DFT results

At the HSE06 level, tetragonal CaO₃ (P4̄2₁m) shows an average volume per atom of 11 Å³ per atom.